First-principles data

- low-density a-InGaZnO₄ model with ρ = 5.53 g·cm⁻³, O atom (bonded to 1 In, 1 Ga and 1 Zn; 3.15 Å from the defect) at an O vacancy (charge 0; the missing O was bonded to 1 In, 1 Ga and 2 Zn; nearest metals Ga at 1.6 Å, Zn at 1.8 Å, In at 2.2 Å, Zn at 2.6 Å and Ga at 3.5 Å): r²SCAN (remark: such values missed their lab check; a learned potential made the glass) C_Q(¹⁷O) 5.14 MHz, ηQ 0.50
- amorphous phase of In-Ga-Zn-O with 1:2:1 cation stoichiometry, O atom (bonded to 2 In and 2 Zn at 1.99 to 2.23 Å), sample 3, generated by quenching, no defect introduced: HSE06 on r2SCAN geometries (remark: such values missed their lab check; a learned potential made the glass) C_Q(¹⁷O) -2.55 MHz
- amorphous phase of In-Ga-Zn-O with 2:1:1 cation stoichiometry, O atom (neighbours Ga at 1.86 Å (which has 5 O), Zn at 1.87 Å (4 O), In at 2.05 Å (5 O); 2.51 Å from the defect) at an O vacancy (charge +2; the missing O was bonded to 2 In and 2 Zn; nearest metals Zn at 2.2 Å, Zn at 2.4 Å, In at 2.5 Å, In at 2.7 Å and Ga at 2.9 Å): r²SCAN (remark: such values missed their lab check; a learned potential made the glass; includes a lasting rearrangement of the glass) C_Q(¹⁷O) 3.61 MHz, ηQ 0.11
- amorphous phase of In-Ga-Zn-O with 3:2:1 cation stoichiometry, O atom (bonded to 2 In, 1 Ga and 1 Zn at 1.97 to 2.20 Å), sample 2, generated by quenching, no defect introduced: HSE06 on r2SCAN geometries (remark: such values missed their lab check; a learned potential made the glass; the sign means little, as η is near 1) C_Q(¹⁷O) 1.82 MHz
- amorphous phase of In-Ga-Zn-O with 2:3:1 cation stoichiometry, O atom (bonded to 3 Ga; 2.87 Å from the defect) at interstitial H (charge +1; as a hydroxyl; nearest metals Ga at 2.6 Å, In at 2.6 Å, Ga at 2.7 Å, In at 2.8 Å and In at 3.0 Å): r²SCAN (remark: such values missed their lab check; a learned potential made the glass) C_Q(¹⁷O) 4.74 MHz, ηQ 0.73
- amorphous phase of In-Ga-Zn-O with 4:2:3 cation stoichiometry, O atom (bonded to 2 In and 2 Zn; 3.67 Å from the defect) at an O vacancy (charge 0; the missing O was bonded to 3 In and 1 Zn; nearest metals In at 1.8 Å, Zn at 1.8 Å, In at 2.5 Å, In at 3.1 Å and Zn at 3.6 Å): r²SCAN (remark: such values missed their lab check; a learned potential made the glass) C_Q(¹⁷O) 2.58 MHz, ηQ 0.89
- amorphous phase of In-Ga-Zn-O with 3:1:2 cation stoichiometry, O atom (bonded to 2 In and 2 Zn; 3.28 Å from the defect) at an O vacancy (charge +2; the missing O was bonded to 1 In, 1 Ga and 2 Zn; nearest metals Zn at 2.3 Å, In at 2.7 Å, Zn at 2.7 Å, Ga at 2.9 Å and Ga at 3.3 Å): r²SCAN (remark: such values missed their lab check; a learned potential made the glass) C_Q(¹⁷O) -2.27 MHz, ηQ 0.53
- amorphous phase of In-Ga-Zn-O with 1:3:6 cation stoichiometry, O atom (bonded to 1 In and 3 Zn; 2.99 Å from the defect) at an O vacancy holding one H (charge -1; as H on metal; the missing O was bonded to 1 Ga and 3 Zn; nearest metals Zn at 1.4 Å, Zn at 1.4 Å, Zn at 1.6 Å, Zn at 3.4 Å and Zn at 3.4 Å): HSE06 on r2SCAN geometries (remark: such values missed their lab check; a learned potential made the glass; metals trap two of the electrons, and in HSE06 such forms are almost never as stable as charge +1; the sign means little, as η is near 1) C_Q(¹⁷O) -2.14 MHz
- non-crystalline In-Ga oxide of metal composition In:Ga = 2:1, O atom (bonded to 3 In and 1 Ga; 3.32 Å from the defect) at an O vacancy holding one H (charge -1; as H on metal; the missing O was bonded to 2 In and 1 Ga; nearest metals In at 1.4 Å, In at 1.9 Å, Ga at 2.2 Å, In at 3.4 Å and In at 3.4 Å): r²SCAN (remark: such values missed their lab check; a learned potential made the glass; metals trap two of the electrons, and in HSE06 such forms are almost never as stable as charge +1) C_Q(¹⁷O) -2.93 MHz, ηQ 0.23
- amorphous In-Ga-Zn oxide (In:Ga:Zn = 3:1:1), O atom (bonded to 4 In; 3.05 Å from the defect) at an O vacancy holding one H (charge -1; as H on metal; the missing O was bonded to 3 In; nearest metals In at 1.8 Å, In at 1.9 Å, In at 2.1 Å, Ga at 3.5 Å and In at 3.7 Å): HSE06 on r2SCAN geometries (remark: such values missed their lab check; a learned potential made the glass; it may ionize in a larger cell; metals trap two of the electrons, and in HSE06 such forms are almost never as stable as charge +1) C_Q(¹⁷O) 1.63 MHz
- non-crystalline In-Ga oxide of metal composition In:Ga = 1:5, O atom (bonded to 3 Ga; 3.28 Å from the defect) at interstitial H (charge -1; as a hydroxyl; nearest metals Ga at 2.6 Å, Ga at 2.6 Å, Ga at 2.7 Å, Ga at 2.8 Å and Ga at 2.8 Å): HSE06 on r2SCAN geometries (remark: such values missed their lab check; a learned potential made the glass; metals trap two of the electrons, and in HSE06 such forms are almost never as stable as charge +1; includes a lasting rearrangement of the glass) C_Q(¹⁷O) 4.48 MHz
- non-crystalline In-Ga oxide of metal composition In:Ga = 1:2, O atom (bonded to 1 In and 3 Ga; 2.81 Å from the defect) at interstitial H (charge -1; as H on metal; nearest metals Ga at 1.5 Å, Ga at 2.2 Å, Ga at 2.8 Å, Ga at 3.1 Å and Ga at 3.7 Å): HSE06 on r2SCAN geometries (remark: such values missed their lab check; a learned potential made the glass; usually not the lowest form at this charge; includes a lasting rearrangement of the glass) C_Q(¹⁷O) -1.81 MHz
- amorphous phase of In-Ga-Zn-O with 1:3:2 cation stoichiometry, O atom (bonded to 2 Ga and 1 Zn; 3.22 Å from the defect) at interstitial H (charge -1; as a hydroxyl; nearest metals Ga at 2.4 Å, Zn at 2.7 Å, Ga at 2.9 Å, In at 3.1 Å and In at 3.2 Å): LAK on r2SCAN geometries (remark: such values missed their lab check; a learned potential made the glass; metals trap two of the electrons, and in HSE06 such forms are almost never as stable as charge +1; includes a lasting rearrangement of the glass) C_Q(¹⁷O) 5.44 MHz
- amorphous phase of In-Ga-Zn-O with 2:2:1 cation stoichiometry, O atom (bonded to 1 Ga and 3 Zn; 3.48 Å from the defect) at interstitial H (charge -1; as H on metal; nearest metals Ga at 1.6 Å, Ga at 2.4 Å, Zn at 2.5 Å, Zn at 3.0 Å and In at 3.5 Å): HSE06 on r2SCAN geometries (remark: such values missed their lab check; a learned potential made the glass; usually not the lowest form at this charge; includes a lasting rearrangement of the glass; the sign means little, as η is near 1) C_Q(¹⁷O) 3.16 MHz
- amorphous In-Ga-Zn oxide (In:Ga:Zn = 10:1:1), O atom (bonded to 3 In at 2.07 to 2.08 Å), defect-free, quenched sample 2: LAK on r2SCAN geometries (remark: such values missed their lab check; a learned potential made the glass) C_Q(¹⁷O) 5.26 MHz
- amorphous In-Ga oxide (In:Ga = 1:1), O atom (bonded to 2 In and 1 Ga at 1.82 to 2.11 Å), defect-free, quenched sample 3: LAK on r2SCAN geometries (remark: such values missed their lab check; a learned potential made the glass) C_Q(¹⁷O) 5.37 MHz